N on C's site with added H near the interface of SiO2 on 4H-SiC(11-20), 2.4 Å into the 4H-SiC from interface 1; TASK (remark: one site in one model; shallow levels aren't counted; the passivant doesn't stay bonded at the defect); most stable charge state from the VBM to the CBM of 4H-SiC 0.00 e
a Si dangling bond (backed by three C) with added F near the interface of Al2O3 on 4H-SiC(0001), 0.9 Å into the 4H-SiC from interface 1, the Si face, (0001), of 4H-SiC against Al2O3; DFT-r2SCAN (remark: one site in one model; shallow levels aren't counted; a lower structure may be missing); most stable charge state from the VBM to the CBM of 4H-SiC 0.00 e